We ran PBEsol on HSE06 geometries on the B–C complex (B_Si–C_Si) in alpha-quartz silica in P3₂21 (charge 0, spin 1/2, about C1 symmetry, nucleus: O with 1 Si at 1.66 Å, with the most spin) and found that its ¹⁷O Fermi contact term is -20.3 MHz, its anisotropic ¹⁷O hyperfine coupling constant b (A∥ = a + 2b) is -121 MHz, its ¹⁷O quadrupolar coupling constant CQ is -14.0 MHz and its spin density integrated over the atom's Voronoi cell is 0.840 electrons.
When a Ni interstitial in monoclinic hafnium oxide in P2₁/c (charge +3, spin 1/2, about C1 symmetry, nucleus: O with 4 Hf at 2.15 to 2.34 Å and 1 Ni at 2.42 Å, 2.42 Å from the atom with the most spin) is calculated with DD-PBE0 on HSE06 geometries, the ¹⁷O Fermi contact term is -28.0 MHz, the anisotropic ¹⁷O hyperfine coupling constant b (A∥ = a + 2b) is -15.8 MHz, the ¹⁷O quadrupolar coupling constant CQ is -3.11 MHz and the spin density integrated over the atom's Voronoi cell is 0.089 electrons.